DFT results

Calculations on a Ni atom occupying an Al lattice site in cubic ordered AlSb0.125As0.875 (F-43m) (ordered alloy, 16e site, 3 As + 1 Sb neighbours at a mean 2.49 Å) with r²SCAN yield a Bader charge on Ni for defect charge state q = -1 of 0.30 e.